NH2 on Mo(321) with 6.3 preadsorbed I atoms per nm², supercell area of 1.11 nm² by rev-vdW-DF2 => net QTAIM charge on the adsorbate -0.46 e, adsorbate-induced work function change -0.10 eV, highest harmonic wavenumber of the adsorbate 3415 cm-1
SiHCl2 adsorbate on the Si-terminated (011) surface of PtSi (axis setting b < a < c) precovered with 15.8 Si atoms per nm², supercell area of 1.58 nm² by rev-vdW-DF2 (remark: the surface itself rearranges; the layer rearranges into a higher form than its reference, and a lower one may exist; the search may have missed a lower arrangement of the layer) => net QTAIM charge on the adsorbate -0.21 e, adsorbate-induced work function change 0.29 eV, highest harmonic wavenumber of the adsorbate 2151 cm-1
Al(CH3CH(CH2)CH3)3Cl adsorbed on Al/Cu-terminated θ-CuAl2(101) by rev-vdW-DF2 => net QTAIM charge on the adsorbate -0.91 e, change in work function due to adsorption of one adsorbate per 1.88 nm² 0.16 eV, highest harmonic wavenumber of the adsorbate 3000 cm-1
SiH2I2 adsorbate on tetragonal MoSi2(112) (Si termination) precovered with CO at 9.7 nm⁻², supercell area of 1.24 nm² by rev-vdW-DF2 (remark: the surface itself rearranges; the layer rearranges into a lower form than its reference; an adsorbed state may be short-lived; the layer has a lower arrangement that the search missed; may include a further rebuilding of the surface) => net QTAIM charge on the adsorbate 0.24 e, adsorbate-induced work function change -0.62 eV, highest harmonic wavenumber of the adsorbate 2242 cm-1
H adatom added to Co/Si-terminated CoSi(100) precovered with H at 15.4 nm⁻², supercell area of 1.56 nm² by rev-vdW-DF2 => net QTAIM charge on the adsorbate -0.29 e, adsorbate-induced work function change 0.01 eV, highest harmonic wavenumber of the adsorbate 1678 cm-1
SiH3SiH2 adsorbed on Si-terminated TaSi2(10-12) precovered with 7.9 CH3 per nm², 1.53 nm² cell by rev-vdW-DF2 (remark: the surface itself rearranges; the layer rearranges into a higher form than its reference, and a lower one may exist; an adsorbed state may be short-lived; the layer has a lower arrangement that the search missed) => net QTAIM charge on the adsorbate -0.52 e, adsorbate-induced work function change 0.07 eV, highest harmonic wavenumber of the adsorbate 2137 cm-1
H* on Si-terminated Mo3Si(110) pre-covered with 14.8 H nm⁻², supercell area of 1.35 nm² by rev-vdW-DF2 => net QTAIM charge on the adsorbate -0.60 e, adsorbate-induced work function change -0.07 eV, highest harmonic wavenumber of the adsorbate 2064 cm-1
Me-amd adsorbed on Si-terminated NiSi2(111) precovered with 5.2 CH3 per nm², 1.15 nm² cell, Me-amd: N,N'-dimethylacetamidinate by rev-vdW-DF2 => net QTAIM charge on the adsorbate -0.87 e, adsorbate-induced work function change -1.03 eV, highest harmonic wavenumber of the adsorbate 3078 cm-1